DFT results

We ran r2SCAN on Hg3 Mg3 S1 Se5 (P3m1, #156) and found that its elastic stiffness coefficient c33 is 81.14 GPa, its elastic stiffness coefficient c44 is 13.38 GPa, its Poisson's ratio from the Hill-averaged bulk and shear moduli is 0.363, its polycrystalline longitudinal sound velocity is 3.587 km/s, its S-wave velocity of the polycrystalline material is 1.665 km/s and its Debye temperature ΘD from the average sound velocity is 185.3 K.
We ran r2SCAN on C2 In1 O1 Ti4 (P-6m2, #187) and found that its elastic stiffness coefficient c33 is 341.9 GPa, its elastic stiffness coefficient c44 is 105.2 GPa, its Poisson's ratio from the Hill-averaged bulk and shear moduli is 0.211, its polycrystalline longitudinal sound velocity is 7.692 km/s, its S-wave velocity of the polycrystalline material is 4.657 km/s and its Debye temperature ΘD from the average sound velocity is 661.8 K.
When Sc4Sb2PSe (P4/mmm) is calculated with r2SCAN, the elastic stiffness coefficient c33 is 184.4 GPa, the elastic stiffness coefficient c44 is 38.94 GPa, the Poisson's ratio from the Hill-averaged bulk and shear moduli is 0.238, the polycrystalline longitudinal sound velocity is 5.522 km/s, the S-wave velocity of the polycrystalline material is 3.238 km/s and the Debye temperature ΘD from the average sound velocity is 378.0 K.
When Al1 Pb1 Rh4 Sc2 (P4/mmm, #123) is calculated with PBEsol, the elastic stiffness coefficient c33 is 236.1 GPa, the elastic stiffness coefficient c44 is 87.42 GPa, the Poisson's ratio from the Hill-averaged bulk and shear moduli is 0.299, the polycrystalline longitudinal sound velocity is 5.322 km/s, the S-wave velocity of the polycrystalline material is 2.851 km/s and the Debye temperature ΘD from the average sound velocity is 378.7 K.